Relaxed structures from a DFT study of these cases:
- a Si dangling bond (backed by three Si, a centre of the Pb family) with added O near the interface of SiO2 on Si(001) (model 3)
- a Si dangling bond (backed by three Si, a centre of the Pb family) near the interface of SiO2 on Si(001) (model 3)

They can include metastable forms and reference structures, such as a clean host or a free molecule. Learned potentials proposed many of the starting structures, and made any amorphous part.

A periodic cell (H5O70Si133, charge -1), relaxed in r2SCAN:
208
Lattice="10.8886 0 0 0 10.8886 0 0.5359 0.1607 30.0152" pbc="T T T"
O 2.817 8.201 0.127
O 8.328 2.71 0.227
Si 4.4 4.119 0.618
Si 1.659 7.111 0.585
Si 3.942 9.321 0.601
Si 1.288 1.306 0.703
Si 9.147 9.11 0.732
Si 7.254 1.569 0.754
Si 9.436 3.784 0.821
Si 7.456 7.39 0.756
Si 2.817 5.42 1.835
Si 2.838 0.047 1.944
Si 5.579 8.22 1.933
Si 5.681 2.783 2.037
Si 8.326 5.53 1.956
Si 0.097 8.218 1.955
Si 8.302 10.855 2.085
Si 0.045 2.63 2.169
Si 4.23 1.4 3.312
Si 1.489 4.1 3.316
Si 4.221 6.774 3.253
Si 1.462 9.582 3.33
Si 6.984 4.176 3.388
Si 9.717 6.804 3.367
Si 6.842 9.578 3.401
Si 9.63 1.279 3.512
Si 2.852 8.168 4.627
Si 2.86 2.75 4.686
Si 0.162 5.449 4.731
Si 5.558 5.48 4.715
Si 8.281 8.181 4.686
Si 5.531 0.057 4.756
Si 8.291 2.752 4.753
Si 0.149 10.859 4.807
Si 1.506 1.387 6.088
Si 6.911 1.41 6.107
Si 4.209 4.109 6.074
Si 9.676 4.094 6.093
Si 1.518 6.833 6.063
Si 6.929 6.836 6.077
Si 4.172 9.534 6.057
Si 9.632 9.511 6.108
Si 2.859 5.474 7.444
Si 8.295 5.458 7.431
Si 5.556 8.2 7.429
Si 11.017 8.161 7.441
Si 2.837 10.896 7.447
Si 8.284 10.917 7.448
Si 0.137 2.734 7.453
Si 5.56 2.764 7.459
Si 4.196 1.39 8.792
Si 9.65 1.385 8.822
Si 1.494 4.099 8.8
Si 6.94 4.112 8.82
Si 4.217 6.838 8.82
Si 9.663 6.803 8.8
Si 1.467 9.537 8.814
Si 6.904 9.565 8.802
Si 8.277 8.176 10.121
Si 5.546 0.055 10.159
Si 2.853 2.747 10.167
Si 8.293 2.751 10.198
Si 11.019 5.437 10.164
Si 5.583 5.475 10.181
Si 2.838 8.19 10.187
Si 11.005 10.904 10.179
Si 1.498 1.382 11.527
Si 6.883 1.408 11.547
Si 4.213 4.115 11.535
Si 1.496 6.773 11.534
Si 6.952 6.838 11.539
Si 9.6 9.534 11.492
Si 4.181 9.607 11.531
Si 9.669 4.111 11.567
Si 10.939 8.116 12.798
Si 5.572 8.245 12.829
Si 11.049 2.727 12.893
Si 5.553 2.797 12.944
Si 2.878 5.44 12.943
Si 8.308 5.483 12.936
Si 8.211 10.873 12.854
Si 2.834 10.947 12.951
Si 9.581 1.366 14.126
Si 1.396 9.453 14.115
Si 4.269 6.915 14.214
Si 1.53 4.04 14.317
Si 6.939 4.153 14.318
Si 9.68 6.832 14.316
Si 6.867 9.54 14.295
Si 4.218 1.439 14.355
Si 10.868 10.785 15.399
Si 2.784 8.199 15.511
Si 8.381 2.777 15.566
Si 11.03 5.394 15.61
Si 5.764 5.767 15.636
Si 8.267 8.204 15.664
Si 5.549 10.931 15.71
Si 3.077 2.957 15.787
O 1.109 0.883 16.068
Si 7.255 1.217 16.92
Si 9.392 4.396 16.902
Si 4.205 4.668 16.872
Si 1.742 6.58 16.867
Si 3.909 9.675 16.93
Si 9.385 9.797 16.935
O 2.624 2.364 17.3
Si 6.936 7.088 17.261
O 2.972 5.625 17.411
O 8.329 10.959 17.438
Si 1.806 0.988 17.51
O 2.822 10.635 17.763
H 10.162 3.615 17.933
O 6.698 2.023 18.234
O 5.029 4.107 18.166
O 1.071 7.279 18.184
O 9.977 9.054 18.283
Si 5.347 8.522 18.351
O 0.627 1.034 18.61
Si 6.271 3.419 18.931
Si 10.642 7.737 18.986
O 7.533 4.413 19.132
Si 8.036 5.984 19.113
O 9.603 6.501 19.077
O 5.956 9.804 19.219
O 4.739 7.505 19.511
Si 11.022 1.169 20.139
O 9.409 1.049 20.381
O 5.73 3.079 20.401
O 11.143 8.187 20.465
O 0.612 2.605 20.672
O 7.734 6.366 20.715
Si 5.682 10.348 20.719
O 4.67 0.71 20.84
O 0.795 10.803 20.94
O 3.186 2.823 21.112
Si 4.576 7.624 21.118
Si 4.677 2.265 21.286
O 7.098 10.838 21.303
O 1.623 4.949 21.357
O 3.046 7.259 21.508
Si 11.01 9.432 21.48
Si 8.651 0.216 21.563
Si 1.723 3.329 21.58
O 5.003 9.13 21.559
O 9.422 9.691 21.721
O 5.494 6.584 21.939
Si 7.013 6.074 22.126
Si 2.352 6.038 22.303
O 7.009 4.508 22.593
O 5.215 2.478 22.807
O 0.836 9.106 22.886
O 8.756 1.019 22.963
O 1.377 2.901 23.1
O 3.488 5.193 23.093
O 1.363 6.609 23.445
O 7.65 6.923 23.366
Si 6.231 3.48 23.581
H 1.881 3.281 23.825
Si 0.661 7.952 23.995
O 10.004 7.624 24.207
Si 8.137 1.208 24.436
O 7.242 2.556 24.444
O 5.38 4.362 24.648
Si 3.955 5.108 24.625
Si 8.552 7.165 24.678
O 7.255 10.784 24.864
O 2.787 4.215 25.323
O 4.08 6.578 25.28
O 1.283 8.44 25.392
O 9.379 1.423 25.455
O 8.671 5.771 25.516
O 7.983 8.346 25.647
O 5.472 8.835 25.686
H 2.742 10.492 25.724
Si 6.924 9.554 25.878
O 0.783 2.7 26.145
Si 4.584 7.656 26.38
Si 2.126 9.358 26.423
Si 10.182 2.217 26.601
Si 2.062 3.568 26.609
O 9.36 3.574 26.965
Si 8.969 5.152 26.98
O 3.294 8.389 27.037
O 3.134 2.6 27.33
O 5.305 4.142 27.406
O 6.958 10.191 27.378
O 5.449 6.822 27.482
O 1.66 4.774 27.599
O 1.141 9.939 27.573
O 5.391 1.436 27.723
O 10.199 6 27.65
O 10.372 1.161 27.825
O 7.626 5.321 27.86
Si 4.586 2.808 28.003
Si 6.037 5.434 28.084
Si 6.177 0.218 28.463
Si 0.586 5.525 28.54
Si 11.043 10.76 28.559
O 9.929 9.742 29.167
O 1.369 6.738 29.27
H 7.701 7.315 29.337
O 5.126 10.169 29.269
O 7.231 0.917 29.464
O 4.432 3.103 29.589
O 10.91 4.455 29.602
H 2.342 2.415 29.729
O 5.743 5.371 29.685
O 0.954 0.362 29.87

A periodic cell (H5O70Si133, charge +1), relaxed in r2SCAN:
208
Lattice="10.8886 0 0 0 10.8886 0 0.5359 0.1607 30.0152" pbc="T T T"
O 2.799 8.199 0.136
O 8.306 2.716 0.231
Si 4.388 4.123 0.624
Si 1.641 7.11 0.584
Si 3.923 9.319 0.605
Si 1.279 1.289 0.699
Si 9.129 9.113 0.733
Si 7.236 1.574 0.758
Si 9.423 3.785 0.81
Si 7.442 7.388 0.755
Si 2.804 5.424 1.835
Si 5.565 8.217 1.93
Si 2.826 0.043 1.953
Si 5.667 2.786 2.046
Si 8.315 5.529 1.955
Si 0.081 8.219 1.956
Si 8.288 10.857 2.087
Si 10.921 2.625 2.156
Si 4.217 1.396 3.314
Si 1.475 4.097 3.304
Si 4.209 6.773 3.252
Si 1.449 9.58 3.334
Si 6.976 4.176 3.391
Si 9.704 6.801 3.365
Si 6.827 9.575 3.396
Si 9.622 1.279 3.508
Si 2.844 8.166 4.627
Si 2.842 2.749 4.675
Si 0.153 5.443 4.724
Si 5.547 5.48 4.715
Si 8.267 8.178 4.677
Si 5.521 0.053 4.753
Si 8.286 2.75 4.753
Si 0.138 10.859 4.808
Si 1.494 1.394 6.086
Si 6.904 1.402 6.099
Si 4.195 4.098 6.062
Si 9.675 4.09 6.095
Si 1.508 6.825 6.054
Si 6.919 6.837 6.075
Si 4.165 9.533 6.056
Si 9.617 9.506 6.098
Si 5.553 2.758 7.445
Si 2.847 5.46 7.431
Si 8.292 5.458 7.422
Si 5.549 8.2 7.432
Si 11.005 8.156 7.424
Si 2.836 10.909 7.435
Si 8.269 10.905 7.442
Si 11.016 2.728 7.469
Si 4.21 1.381 8.793
Si 9.622 1.371 8.824
Si 1.498 4.094 8.812
Si 6.932 4.109 8.796
Si 4.203 6.822 8.799
Si 9.657 6.8 8.796
Si 1.452 9.553 8.774
Si 6.905 9.557 8.814
Si 2.813 8.196 10.122
Si 8.283 8.167 10.134
Si 2.882 2.745 10.168
Si 8.251 2.738 10.19
Si 11.006 5.434 10.164
Si 5.596 5.479 10.158
Si 5.551 10.934 10.181
Si 10.986 10.885 10.166
Si 1.501 1.365 11.479
Si 4.269 4.115 11.533
Si 9.63 4.095 11.54
Si 1.468 6.829 11.492
Si 6.954 6.824 11.543
Si 4.175 9.545 11.487
Si 9.608 9.513 11.52
Si 6.876 1.406 11.597
Si 11.05 2.73 12.821
Si 2.949 5.564 12.81
Si 5.578 8.233 12.83
Si 8.283 5.446 12.948
Si 10.923 8.094 12.872
Si 2.793 10.857 12.861
Si 8.251 10.878 12.879
Si 5.542 2.788 13.032
Si 9.708 1.315 14.145
Si 1.515 4.24 14.051
Si 4.298 6.901 14.243
Si 1.415 9.427 14.165
Si 4.077 1.348 14.266
Si 6.848 9.565 14.277
Si 7.004 4.137 14.436
Si 9.587 6.801 14.377
Si 2.62 2.799 15.474
Si 2.853 8.228 15.548
Si 10.854 10.654 15.505
Si 8.544 2.685 15.62
Si 11.152 5.467 15.594
Si 5.524 0.107 15.656
Si 5.67 5.674 15.73
Si 8.12 8.162 15.7
O 1.202 2.403 16.501
O 3.619 3.272 16.662
Si 10.541 3.505 16.696
Si 7.245 1.219 16.904
Si 1.809 6.648 16.929
Si 9.255 9.717 16.941
Si 3.84 9.877 16.892
Si 1.191 0.765 17.145
Si 4.215 4.686 17.198
Si 6.73 7.149 17.299
O 2.69 0.151 17.364
O 8.248 10.919 17.449
O 2.952 5.652 17.562
O 6.628 2.112 18.12
H 10.523 3.548 18.169
O 1.028 7.339 18.173
O 9.897 9.043 18.292
Si 5.194 8.671 18.409
O 0.359 0.971 18.501
O 5.095 4.318 18.503
O 7.71 4.429 18.874
O 9.535 6.454 18.852
Si 6.394 3.466 18.973
Si 10.562 7.715 18.96
Si 7.976 6.032 19.127
O 5.932 9.868 19.259
O 4.579 7.634 19.523
Si 11.037 1.12 20.111
O 9.452 1.135 20.497
O 0.864 2.498 20.519
O 6.057 3.018 20.469
O 10.979 8.082 20.474
O 7.751 6.304 20.721
Si 5.69 10.395 20.783
O 0.798 10.678 20.778
O 4.708 0.781 20.87
O 3.412 3.023 20.933
Si 4.517 7.68 21.154
Si 4.826 2.343 21.282
O 7.123 10.86 21.325
O 1.642 4.911 21.366
Si 1.903 3.295 21.475
Si 10.979 9.378 21.454
Si 8.665 0.263 21.641
O 3.007 7.272 21.555
O 4.979 9.178 21.596
O 9.425 9.729 21.749
O 5.5 6.625 21.866
Si 7 6.11 22.161
Si 2.332 6.019 22.334
O 7.005 4.563 22.654
O 5.235 2.547 22.831
O 0.857 9.062 22.825
O 8.737 1.047 23.039
O 1.642 2.705 22.952
O 3.5 5.218 23.113
O 1.307 6.572 23.447
O 7.642 6.998 23.352
H 2.032 3.124 23.727
Si 6.235 3.53 23.653
Si 0.655 7.951 23.985
O 9.987 7.682 24.2
Si 8.099 1.225 24.509
O 7.235 2.596 24.505
O 5.37 4.41 24.697
Si 3.926 5.123 24.663
Si 8.543 7.211 24.687
O 7.189 10.81 24.886
O 2.762 4.191 25.305
O 4.017 6.592 25.317
O 1.306 8.464 25.352
O 9.335 1.406 25.532
O 8.663 5.806 25.501
O 7.962 8.381 25.652
O 5.441 8.832 25.7
H 2.728 10.527 25.736
Si 6.882 9.568 25.899
O 0.753 2.695 26.136
Si 4.541 7.672 26.411
Si 2.104 9.388 26.419
Si 10.159 2.234 26.642
Si 2.03 3.567 26.604
O 9.345 3.605 26.965
Si 8.946 5.182 26.974
O 3.258 8.422 27.06
O 3.099 2.612 27.345
O 5.267 4.153 27.42
O 6.926 10.198 27.397
O 5.401 6.834 27.511
O 1.082 9.955 27.542
O 1.621 4.791 27.568
O 5.361 1.447 27.733
O 10.168 6.029 27.657
O 7.592 5.347 27.834
O 10.367 1.207 27.885
Si 4.553 2.817 28.015
Si 6.007 5.444 28.092
Si 6.144 0.231 28.476
Si 0.56 5.536 28.53
Si 11.021 10.768 28.567
O 9.903 9.753 29.173
O 1.354 6.736 29.271
H 7.691 7.309 29.337
O 5.095 10.18 29.281
O 7.201 0.924 29.478
O 4.407 3.108 29.605
O 10.89 4.459 29.59
H 2.327 2.394 29.719
O 5.742 5.369 29.698
O 0.962 0.322 29.882

A periodic cell (H5O70Si133, charge -1), relaxed in r2SCAN:
208
Lattice="10.8886 0 0 0 10.8886 0 0.5359 0.1607 30.0152" pbc="T T T"
O 2.812 8.194 0.122
O 8.324 2.71 0.22
Si 4.391 4.126 0.621
Si 1.651 7.108 0.58
Si 3.937 9.313 0.599
Si 1.288 1.292 0.694
Si 9.144 9.114 0.728
Si 7.248 1.573 0.751
Si 9.435 3.781 0.812
Si 7.455 7.388 0.753
Si 2.808 5.42 1.837
Si 2.836 0.039 1.943
Si 5.576 8.213 1.93
Si 5.679 2.788 2.036
Si 8.327 5.527 1.953
Si 0.094 8.219 1.953
Si 8.296 10.856 2.082
Si 0.04 2.619 2.158
Si 4.232 1.395 3.306
Si 1.483 4.09 3.31
Si 4.218 6.769 3.254
Si 1.462 9.578 3.333
Si 6.986 4.174 3.39
Si 9.716 6.8 3.363
Si 6.839 9.573 3.397
Si 9.629 1.276 3.511
Si 2.853 8.164 4.631
Si 2.86 2.743 4.675
Si 0.161 5.442 4.727
Si 5.557 5.476 4.718
Si 8.28 8.176 4.681
Si 5.532 0.053 4.753
Si 8.294 2.75 4.757
Si 0.15 10.858 4.809
Si 1.514 1.387 6.087
Si 6.914 1.402 6.105
Si 4.207 4.095 6.069
Si 9.682 4.091 6.099
Si 1.518 6.824 6.061
Si 6.93 6.834 6.078
Si 4.176 9.531 6.059
Si 9.632 9.504 6.104
Si 2.857 5.458 7.439
Si 8.298 5.458 7.434
Si 5.561 8.199 7.435
Si 11.016 8.153 7.438
Si 2.845 10.896 7.448
Si 8.286 10.908 7.447
Si 0.151 2.733 7.46
Si 5.561 2.753 7.456
Si 4.211 1.377 8.804
Si 9.663 1.373 8.812
Si 1.501 4.1 8.823
Si 6.94 4.105 8.811
Si 4.216 6.82 8.806
Si 9.663 6.803 8.811
Si 1.469 9.533 8.802
Si 6.914 9.56 8.814
Si 8.288 8.177 10.145
Si 2.875 2.741 10.177
Si 8.303 2.742 10.172
Si 11.014 5.444 10.186
Si 5.592 5.473 10.172
Si 2.829 8.166 10.16
Si 5.562 10.931 10.184
Si 11.009 10.889 10.176
Si 1.507 1.366 11.511
Si 6.935 1.405 11.549
Si 4.247 4.113 11.542
Si 6.954 6.828 11.547
Si 4.182 9.545 11.504
Si 9.623 9.526 11.526
Si 9.65 4.101 11.563
Si 1.485 6.797 11.555
Si 5.572 8.217 12.849
Si 11.053 2.729 12.86
Si 5.616 2.791 12.937
Si 2.883 5.452 12.914
Si 10.955 8.139 12.883
Si 2.836 10.882 12.889
Si 8.263 10.887 12.89
Si 8.298 5.476 12.956
Si 4.245 1.372 14.195
Si 9.678 1.352 14.175
Si 1.553 4.037 14.247
Si 4.251 6.885 14.237
Si 1.403 9.503 14.204
Si 6.876 9.543 14.283
Si 6.961 4.159 14.386
Si 9.635 6.828 14.368
Si 2.82 8.221 15.542
Si 2.717 2.439 15.597
Si 8.439 2.744 15.588
Si 11.091 5.417 15.599
Si 10.904 10.803 15.564
Si 5.537 10.948 15.646
Si 5.62 5.657 15.712
Si 8.183 8.19 15.708
O 3.634 3.199 16.755
Si 7.203 1.245 16.873
Si 10.197 3.685 16.899
Si 1.748 6.626 16.892
Si 9.298 9.806 16.944
Si 3.802 9.869 16.891
Si 1.323 1.106 17.041
O 0.565 2.681 17.074
Si 4.158 4.65 17.19
Si 6.736 7.147 17.253
O 8.245 0.093 17.442
O 2.689 10.937 17.431
O 2.907 5.642 17.526
O 6.597 2.167 18.093
H 9.756 4.082 18.242
O 0.99 7.338 18.151
O 9.869 9.088 18.314
Si 5.184 8.646 18.358
O 0.571 0.751 18.522
O 5.049 4.38 18.524
O 9.496 6.524 18.909
Si 6.334 3.5 18.967
O 7.623 4.492 18.975
Si 10.552 7.763 18.954
Si 7.936 6.093 19.135
O 5.927 9.834 19.238
O 4.587 7.609 19.506
Si 11.104 1.049 20.038
O 9.491 1.039 20.411
O 0.817 2.483 20.496
O 6.005 3.002 20.458
O 11.017 8.117 20.469
O 7.726 6.396 20.742
Si 5.707 10.355 20.756
O 4.723 0.736 20.897
O 0.839 10.708 20.922
O 3.376 2.955 20.963
Si 4.512 7.659 21.125
Si 4.806 2.303 21.277
O 1.643 4.887 21.332
O 7.15 10.807 21.293
Si 1.854 3.26 21.443
O 2.999 7.254 21.546
Si 11.01 9.379 21.486
Si 8.697 0.232 21.579
O 4.998 9.143 21.588
O 9.451 9.706 21.806
O 5.46 6.593 21.882
Si 6.975 6.121 22.152
Si 2.333 5.985 22.299
O 7.013 4.563 22.63
O 5.235 2.531 22.827
O 1.566 2.725 22.946
O 0.867 9.01 22.867
O 8.732 1.069 22.965
O 3.499 5.181 23.09
O 1.317 6.508 23.444
O 7.584 6.989 23.386
Si 6.244 3.523 23.617
H 2.011 3.143 23.689
Si 0.65 7.875 23.985
O 9.981 7.591 24.185
Si 8.125 1.231 24.442
O 7.252 2.596 24.478
Si 3.946 5.117 24.629
O 5.387 4.402 24.677
Si 8.525 7.188 24.685
O 7.229 10.811 24.859
O 2.789 4.205 25.313
O 4.049 6.594 25.274
O 1.268 8.356 25.39
O 9.368 1.415 25.465
O 8.625 5.79 25.521
H 2.673 10.454 25.648
O 7.996 8.386 25.653
O 5.472 8.835 25.677
Si 6.914 9.576 25.873
O 0.77 2.703 26.123
Si 4.572 7.667 26.372
Si 2.091 9.33 26.388
Si 10.174 2.223 26.6
Si 2.046 3.572 26.594
O 9.352 3.584 26.951
Si 8.945 5.159 26.977
O 3.287 8.411 27.026
O 3.106 2.608 27.341
O 5.277 4.145 27.41
O 6.942 10.21 27.374
O 5.433 6.824 27.471
O 1.105 9.927 27.531
O 1.633 4.788 27.568
O 5.364 1.44 27.729
O 10.172 6.008 27.65
O 10.376 1.176 27.83
O 7.605 5.312 27.864
Si 4.561 2.812 28.009
Si 6.015 5.437 28.082
Si 6.16 0.227 28.465
Si 0.569 5.529 28.527
Si 11.039 10.757 28.542
O 9.923 9.75 29.164
O 1.359 6.736 29.264
H 7.701 7.311 29.334
O 5.12 10.167 29.271
O 7.216 0.926 29.462
O 4.42 3.107 29.597
O 10.904 4.452 29.589
H 2.341 2.412 29.731
O 5.723 5.382 29.683
O 0.981 0.341 29.842

A periodic cell (H5O70Si133, charge +1), relaxed in HSE06:
208
Lattice="10.8886 0 0 0 10.8886 0 0.5359 0.1607 30.0152" pbc="T T T"
O 2.809 8.19 0.169
O 8.306 2.715 0.268
Si 4.398 4.131 0.639
Si 1.652 7.102 0.612
Si 3.93 9.31 0.634
Si 1.286 1.278 0.719
Si 7.238 1.57 0.782
Si 9.424 3.78 0.842
Si 7.457 7.386 0.795
Si 9.143 9.114 0.76
Si 2.819 5.425 1.862
Si 2.823 0.027 1.979
Si 8.32 5.523 1.989
Si 0.088 8.211 1.979
Si 5.574 8.212 1.957
Si 5.666 2.781 2.062
Si 8.292 10.854 2.108
Si 0.039 2.615 2.174
Si 4.217 1.39 3.329
Si 1.482 4.09 3.319
Si 4.217 6.77 3.278
Si 6.975 4.169 3.412
Si 9.711 6.796 3.387
Si 1.451 9.569 3.359
Si 6.833 9.572 3.415
Si 9.626 1.274 3.527
Si 2.848 8.159 4.647
Si 2.845 2.742 4.689
Si 0.161 5.435 4.738
Si 5.551 5.474 4.734
Si 8.271 8.173 4.691
Si 5.523 0.05 4.766
Si 8.288 2.744 4.767
Si 0.14 10.853 4.824
Si 1.496 1.389 6.096
Si 6.907 1.397 6.11
Si 4.196 4.092 6.074
Si 9.679 4.084 6.104
Si 1.513 6.818 6.068
Si 6.923 6.832 6.087
Si 4.169 9.529 6.068
Si 9.618 9.5 6.11
Si 2.849 5.453 7.441
Si 8.295 5.452 7.427
Si 11.007 8.149 7.43
Si 5.551 8.195 7.439
Si 2.838 10.904 7.441
Si 8.27 10.9 7.449
Si 11.017 2.721 7.476
Si 5.554 2.752 7.451
Si 4.21 1.376 8.796
Si 9.622 1.365 8.827
Si 1.498 4.088 8.816
Si 6.933 4.104 8.797
Si 4.204 6.817 8.803
Si 9.658 6.795 8.798
Si 1.452 9.547 8.775
Si 6.904 9.553 8.818
Si 2.811 8.19 10.12
Si 8.282 8.16 10.131
Si 2.883 2.739 10.167
Si 8.248 2.731 10.187
Si 11.006 5.429 10.163
Si 5.597 5.473 10.155
Si 5.55 10.93 10.18
Si 10.984 10.878 10.163
Si 1.5 1.357 11.47
Si 4.269 4.11 11.527
Si 9.627 4.09 11.53
Si 1.467 6.825 11.488
Si 6.952 6.819 11.536
Si 4.171 9.541 11.481
Si 9.606 9.505 11.515
Si 6.874 1.401 11.593
Si 11.045 2.722 12.803
Si 2.951 5.56 12.8
Si 5.574 8.227 12.817
Si 8.28 5.441 12.935
Si 10.918 8.088 12.866
Si 2.789 10.851 12.853
Si 8.245 10.868 12.87
Si 5.54 2.784 13.023
Si 1.508 4.233 14.025
Si 9.706 1.307 14.124
Si 4.296 6.901 14.232
Si 1.411 9.424 14.154
Si 4.074 1.342 14.252
Si 6.839 9.558 14.266
Si 7.001 4.136 14.421
Si 9.579 6.795 14.365
Si 2.61 2.795 15.45
Si 2.849 8.225 15.534
Si 10.85 10.654 15.492
Si 5.518 0.102 15.642
Si 8.541 2.677 15.59
Si 11.151 5.459 15.564
Si 5.67 5.676 15.716
Si 8.107 8.154 15.684
O 1.196 2.397 16.474
O 3.608 3.28 16.628
Si 10.542 3.494 16.662
Si 7.243 1.218 16.882
Si 1.801 6.639 16.904
Si 9.246 9.713 16.913
Si 3.833 9.874 16.881
Si 1.188 0.766 17.136
Si 4.208 4.686 17.172
O 2.682 0.147 17.346
Si 6.722 7.146 17.295
O 8.242 10.915 17.418
O 2.946 5.649 17.534
O 6.637 2.12 18.093
H 10.519 3.545 18.134
O 1.008 7.321 18.141
O 9.892 9.033 18.254
Si 5.186 8.67 18.404
O 0.366 0.986 18.494
O 5.088 4.309 18.47
O 7.694 4.434 18.869
O 9.521 6.459 18.851
Si 10.554 7.714 18.936
Si 6.384 3.464 18.951
Si 7.967 6.033 19.127
O 5.92 9.868 19.25
O 4.578 7.64 19.525
Si 11.034 1.133 20.103
O 6.034 3.014 20.442
O 10.987 8.101 20.436
O 9.452 1.146 20.495
O 0.852 2.513 20.514
O 7.747 6.296 20.72
Si 5.686 10.398 20.771
O 0.795 10.692 20.765
O 4.702 0.78 20.857
O 3.397 3.016 20.933
Si 4.522 7.687 21.154
Si 4.814 2.34 21.266
O 7.122 10.864 21.302
O 1.642 4.913 21.381
Si 10.975 9.387 21.425
Si 1.893 3.298 21.476
Si 8.662 0.262 21.626
O 3.017 7.267 21.554
O 4.976 9.187 21.589
O 9.421 9.729 21.71
O 5.514 6.648 21.872
Si 7.005 6.113 22.164
Si 2.333 6.027 22.34
O 6.983 4.568 22.653
O 5.232 2.543 22.809
O 0.843 9.071 22.798
O 1.629 2.701 22.948
O 8.733 1.016 23.038
O 3.493 5.229 23.129
O 1.304 6.595 23.439
O 7.665 6.982 23.357
Si 6.222 3.522 23.641
H 1.997 3.126 23.726
Si 0.655 7.976 23.971
O 9.993 7.705 24.211
Si 8.1 1.223 24.505
O 7.231 2.586 24.476
O 5.349 4.376 24.697
Si 3.921 5.118 24.674
Si 8.555 7.219 24.695
O 7.194 10.817 24.911
O 2.747 4.207 25.322
O 4.043 6.582 25.327
O 1.319 8.507 25.322
O 9.338 1.431 25.516
O 8.692 5.824 25.52
O 7.959 8.388 25.65
O 5.445 8.83 25.722
H 2.746 10.549 25.77
Si 6.882 9.572 25.916
O 0.758 2.693 26.156
Si 4.544 7.666 26.423
Si 2.108 9.399 26.419
Si 10.159 2.236 26.642
Si 2.03 3.571 26.622
O 9.352 3.611 26.97
Si 8.958 5.188 26.988
O 3.251 8.412 27.05
O 3.111 2.626 27.353
O 5.29 4.148 27.437
O 6.916 10.201 27.415
O 5.394 6.829 27.528
O 1.074 9.944 27.54
O 1.614 4.778 27.598
O 10.175 6.024 27.688
O 5.356 1.447 27.773
O 7.598 5.36 27.835
O 10.354 1.188 27.869
Si 4.559 2.824 28.034
Si 6.016 5.446 28.105
Si 6.145 0.23 28.504
Si 0.563 5.528 28.562
Si 11.023 10.765 28.568
O 9.919 9.753 29.202
O 1.367 6.717 29.307
O 5.108 10.178 29.319
H 7.711 7.296 29.379
O 7.204 0.922 29.501
O 4.399 3.133 29.617
O 10.886 4.461 29.625
O 5.757 5.368 29.71
H 2.374 2.39 29.77
O 0.975 0.342 29.863
